TlOCl (Pmmn) was studied in r²SCAN+D3(BJ), where its bulk modulus equals 31 GPa.
Within rMGGAC, chalcopyrite AISe (I-42d) (remark: doubtful: the run may have ended in a false, metastable or unconverged electronic or spin state) is found to have a median energy of the optical transitions of 5.531 eV.